Q: What does RPBE on r2SCAN geometries give for an additional bismuth atom in the amorphous W<sub>50</sub>Si<sub>20</sub>N<sub>30</sub> matrix (relaxed from the largest voids, mean over sites) (remark: the same calculation in r2SCAN missed its lab check; a learned potential made the glass; other atoms move most in some hops; some hops don't start from their lowest state; some hops end in hardly any well; single hops understate the barrier to diffusion)?
A: The barrier of the easiest single hop is 2.33 eV and the solution energy at the easiest hop's saddle (against bulk Bi) is 4.72 eV.

Q: What does PBEsol on r2SCAN geometries give for an additional lanthanum atom in the amorphous Ir<sub>45</sub>Ta<sub>55</sub> matrix (relaxed from the largest voids, mean over sites) (remark: the same calculation in r2SCAN missed its lab check; a learned potential made the glass; other atoms move most in some hops; some hops end in hardly any well; single hops understate the barrier to diffusion)?
A: The barrier of the easiest single hop is 2.33 eV.

Q: What does DFT-r2SCAN give for an extra Pt atom in amorphous Zr41Si11N48 (relaxed from the largest voids, mean over sites) (remark: this method missed its lab check; a learned potential made the glass; single hops understate the barrier to diffusion)?
A: The barrier of the easiest single hop is 1.05 eV and the solution energy at the easiest hop's saddle (against bulk Pt) is 0.36 eV.

Q: What does DFT-r2SCAN give for an extra Bi atom in amorphous Ta4N5 (relaxed from the largest voids, mean over sites) (remark: this method missed its lab check; a learned potential made the glass; single hops understate the barrier to diffusion)?
A: The barrier of the easiest single hop is 3.27 eV.

Q: What does PBEsol on r2SCAN geometries give for an additional zirconium atom in the amorphous WSi<sub>2</sub> matrix (relaxed from the largest voids, mean over sites) (remark: the same calculation in r2SCAN missed its lab check; a learned potential made the glass; the glass settled further at some sites; single hops understate the barrier to diffusion)?
A: The barrier of the easiest single hop is 1.67 eV and the solution energy at the easiest hop's saddle (against bulk Zr) is 0.43 eV.

Task: estimate the DFT-r2SCAN result for an additional sodium atom in the amorphous ZrB<sub>2</sub> matrix (relaxed from the largest voids, mean over sites) (remark: this method missed its lab check; a learned potential made the glass; single hops understate the barrier to diffusion).
Answer: barrier of the easiest single hop 2.73 eV and solution energy at the easiest hop's saddle (against bulk Na) 4.80 eV

Task: estimate the RPBE on r2SCAN geometries result for an extra Zr atom in amorphous TaB2 (relaxed from the largest voids, mean over sites) (remark: the same calculation in r2SCAN missed its lab check; a learned potential made the glass; single hops understate the barrier to diffusion).
Answer: barrier of the easiest single hop 2.89 eV and solution energy at the easiest hop's saddle (against bulk Zr) 2.45 eV

Q: What does RPBE on r2SCAN geometries give for an extra Zn atom in amorphous Mo2C (relaxed from the largest voids, mean over sites) (remark: the same calculation in r2SCAN missed its lab check; a learned potential made the glass; single hops understate the barrier to diffusion)?
A: The barrier of the easiest single hop is 1.28 eV and the solution energy at the easiest hop's saddle (against bulk Zn) is 3.00 eV.

Q: What does RPBE on r2SCAN geometries give for an additional potassium atom in the amorphous Cu<sub>50</sub>Zr<sub>50</sub> matrix (relaxed from the largest voids, mean over sites) (remark: the same calculation in r2SCAN missed its lab check; a learned potential made the glass; single hops understate the barrier to diffusion)?
A: The barrier of the easiest single hop is 0.83 eV.

Task: estimate the PBEsol on r2SCAN geometries result for an additional antimony atom in the amorphous Ta<sub>75</sub>Si<sub>25</sub> matrix (relaxed from the largest voids, mean over sites) (remark: the same calculation in r2SCAN missed its lab check; a learned potential made the glass; other atoms move most in some hops; single hops understate the barrier to diffusion).
Answer: barrier of the easiest single hop 1.48 eV and solution energy at the easiest hop's saddle (against bulk Sb) 3.26 eV

Task: estimate the RPBE on r2SCAN geometries result for an additional beryllium atom in the amorphous W<sub>64</sub>B<sub>20</sub>N<sub>16</sub> matrix (relaxed from the largest voids, mean over sites) (remark: the same calculation in r2SCAN missed its lab check; a learned potential made the glass; single hops understate the barrier to diffusion).
Answer: barrier of the easiest single hop 0.77 eV and solution energy at the easiest hop's saddle (against bulk Be) 0.52 eV

Q: What does PBEsol on r2SCAN geometries give for an additional tin atom in the amorphous Ta<sub>39</sub>Al<sub>14</sub>N<sub>47</sub> matrix (relaxed from the largest voids, mean over sites) (remark: the same calculation in r2SCAN missed its lab check; a learned potential made the glass; single hops understate the barrier to diffusion)?
A: The barrier of the easiest single hop is 2.02 eV and the solution energy at the easiest hop's saddle (against bulk Sn) is 4.25 eV.

Q: What does DFT-r2SCAN give for an additional hafnium atom in the amorphous W<sub>64</sub>B<sub>20</sub>N<sub>16</sub> matrix (relaxed from the largest voids, mean over sites) (remark: this method missed its lab check; a learned potential made the glass; some hops don't start from their lowest state; single hops understate the barrier to diffusion)?
A: The barrier of the easiest single hop is 2.94 eV and the solution energy at the easiest hop's saddle (against bulk Hf) is 2.15 eV.

Task: estimate the DFT-r2SCAN result for an additional zinc atom in the amorphous TiSi matrix (relaxed from the largest voids, mean over sites) (remark: this method missed its lab check; a learned potential made the glass; single hops understate the barrier to diffusion).
Answer: barrier of the easiest single hop 0.96 eV and solution energy at the easiest hop's saddle (against bulk Zn) 1.51 eV

Task: estimate the DFT-r2SCAN result for an extra Ag atom in amorphous Mo2C (relaxed from the largest voids, mean over sites) (remark: this method missed its lab check; a learned potential made the glass; other atoms move most in some hops; single hops understate the barrier to diffusion).
Answer: barrier of the easiest single hop 2.13 eV and solution energy at the easiest hop's saddle (against bulk Ag) 4.73 eV

Q: What does RPBE on r2SCAN geometries give for an additional silicon atom in the amorphous TaB<sub>2</sub> matrix (relaxed from the largest voids, mean over sites) (remark: the same calculation in r2SCAN missed its lab check; a learned potential made the glass; a lower path may be missing; single hops understate the barrier to diffusion)?
A: The barrier of the easiest single hop is 1.33 eV and the solution energy at the easiest hop's saddle (against bulk Si) is 2.34 eV.

Q: What does DFT-r2SCAN give for an additional palladium atom in the amorphous Ti<sub>47</sub>N<sub>33</sub>O<sub>20</sub> matrix (relaxed from the largest voids, mean over sites) (remark: this method missed its lab check; a learned potential made the glass; other atoms move most in some hops; single hops understate the barrier to diffusion)?
A: The barrier of the easiest single hop is 1.22 eV and the solution energy at the easiest hop's saddle (against bulk Pd) is 2.44 eV.

Task: estimate the RPBE on r2SCAN geometries result for an additional zinc atom in the amorphous Ni<sub>50</sub>Zr<sub>50</sub> matrix (relaxed from the largest voids, mean over sites) (remark: the same calculation in r2SCAN missed its lab check; a learned potential made the glass; single hops understate the barrier to diffusion).
Answer: barrier of the easiest single hop 0.70 eV

Q: What does DFT-r2SCAN give for an extra Mg atom in amorphous Ru50Ti50 (relaxed from the largest voids, mean over sites) (remark: this method missed its lab check; a learned potential made the glass; single hops understate the barrier to diffusion)?
A: The barrier of the easiest single hop is 0.80 eV.

Q: What does PBEsol on r2SCAN geometries give for an additional antimony atom in the amorphous Ni<sub>50</sub>Zr<sub>50</sub> matrix (relaxed from the largest voids, mean over sites) (remark: the same calculation in r2SCAN missed its lab check; a learned potential made the glass; single hops understate the barrier to diffusion)?
A: The barrier of the easiest single hop is 1.00 eV.

Q: What does PBEsol on r2SCAN geometries give for an extra La atom in amorphous Ru72B28 (relaxed from the largest voids, mean over sites) (remark: the same calculation in r2SCAN missed its lab check; a learned potential made the glass; some hops end in hardly any well; other atoms move most in some hops; single hops understate the barrier to diffusion)?
A: The barrier of the easiest single hop is 2.95 eV.

Task: estimate the DFT-r2SCAN result for an additional yttrium atom in the amorphous W<sub>2</sub>C matrix (relaxed from the largest voids, mean over sites) (remark: this method missed its lab check; a learned potential made the glass; other atoms move most in some hops; single hops understate the barrier to diffusion).
Answer: barrier of the easiest single hop 3.14 eV and solution energy at the easiest hop's saddle (against bulk Y) 3.43 eV

Q: What does RPBE on r2SCAN geometries give for an extra Sb atom in amorphous ZrB2 (relaxed from the largest voids, mean over sites) (remark: the same calculation in r2SCAN missed its lab check; a learned potential made the glass; some hops end in hardly any well; single hops understate the barrier to diffusion)?
A: The barrier of the easiest single hop is 2.55 eV and the solution energy at the easiest hop's saddle (against bulk Sb) is 4.72 eV.

Q: What does RPBE on r2SCAN geometries give for an additional phosphorus atom in the amorphous Ti<sub>38</sub>B<sub>25</sub>N<sub>37</sub> matrix (relaxed from the largest voids, mean over sites) (remark: the same calculation in r2SCAN missed its lab check; a learned potential made the glass; some hops don't start from their lowest state; single hops understate the barrier to diffusion)?
A: The barrier of the easiest single hop is 1.32 eV and the solution energy at the easiest hop's saddle (against bulk P) is 2.03 eV.

Q: What does DFT-r2SCAN give for an extra Zn atom in amorphous W50Si20N30 (relaxed from the largest voids, mean over sites) (remark: this method missed its lab check; a learned potential made the glass; other atoms move most in some hops; some hops end in hardly any well; the glass settled further at some sites; single hops understate the barrier to diffusion)?
A: The barrier of the easiest single hop is 1.51 eV and the solution energy at the easiest hop's saddle (against bulk Zn) is 2.23 eV.

Q: What does RPBE on r2SCAN geometries give for an additional zinc atom in the amorphous Ti<sub>38</sub>B<sub>25</sub>N<sub>37</sub> matrix (relaxed from the largest voids, mean over sites) (remark: the same calculation in r2SCAN missed its lab check; a learned potential made the glass; some hops end in hardly any well; single hops understate the barrier to diffusion)?
A: The barrier of the easiest single hop is 0.79 eV and the solution energy at the easiest hop's saddle (against bulk Zn) is 2.22 eV.

Task: estimate the DFT-r2SCAN result for an additional magnesium atom in the amorphous WSi<sub>2</sub> matrix (relaxed from the largest voids, mean over sites) (remark: this method missed its lab check; a learned potential made the glass; other atoms move most in some hops; single hops understate the barrier to diffusion).
Answer: barrier of the easiest single hop 1.17 eV and solution energy at the easiest hop's saddle (against bulk Mg) 1.16 eV

Q: What does PBEsol on r2SCAN geometries give for an additional hafnium atom in the amorphous Ta<sub>50</sub>N<sub>32</sub>O<sub>18</sub> matrix (relaxed from the largest voids, mean over sites) (remark: the same calculation in r2SCAN missed its lab check; a learned potential made the glass; some hops don't start from their lowest state; single hops understate the barrier to diffusion)?
A: The barrier of the easiest single hop is 1.12 eV and the solution energy at the easiest hop's saddle (against bulk Hf) is -0.35 eV.

Task: estimate the PBEsol on r2SCAN geometries result for an additional lithium atom in the amorphous W<sub>2</sub>C matrix (relaxed from the largest voids, mean over sites) (remark: the same calculation in r2SCAN missed its lab check; a learned potential made the glass; the glass settled further at some sites; other atoms move most in some hops; single hops understate the barrier to diffusion).
Answer: barrier of the easiest single hop 2.73 eV and solution energy at the easiest hop's saddle (against bulk Li) 2.62 eV

Q: What does RPBE on r2SCAN geometries give for an additional tungsten atom in the amorphous Ru<sub>50</sub>Ti<sub>50</sub> matrix (relaxed from the largest voids, mean over sites) (remark: the same calculation in r2SCAN missed its lab check; a learned potential made the glass; single hops understate the barrier to diffusion)?
A: The barrier of the easiest single hop is 1.01 eV.